First-principles data

* KNaTaNbO6 in Pmmm: revPBE (remark: doubtful: the cell and its end members may not have kept one structure) E_mix (ref. K2TaNbO6 and Na2TaNbO6, both P4/mmm) 1.828 meV/atom